Computed values

Calculations on monoclinic BeZnS2 (Cm) with DFT-PBEsol yield a lowest zone-center optical phonon frequency (negative if imaginary) of 80.56 1/cm.
With MACE-MPA-0 (machine-learned potential), we obtain for a copper-on-iridium substitution (next to 2 In and 10 Ir) in tetragonal Ir8In (I4/mmm) (1 in every 24 substituted) a substitutional energy of 0.03 eV.
Calculations on the (110) surface of W4Mo3 (C2/m) (8.6 Å film) with DFT-r2SCAN yield an electron work function of 4.54 eV.
Calculations on orthorhombic Pd5CuGa6 (Cmmm) with PET-OMat-S (machine-learned potential) yield a ΔH_f of -0.47 eV atom⁻¹.
With DFT (LDA), we obtain for a sheet of hafnium disulphide (HfS2) an ionisation energy of 6.55 eV.
Calculations on a (11-20) slab of hexagonal KPbP (P63mc) (film 6.2 angstroms in thickness) with DFT-PBEsol yield a conduction band minimum below the vacuum level of 3.00 eV.
Calculations on hexagonal La3IrIn3Sn2 (P-62m) with DFT-HSE06 yield a compression modulus of 71 GPa.
With DFT-HSE06, we obtain for Rb2SSe2 (Cmc21) a ΔH_f of -0.85 eV atom⁻¹.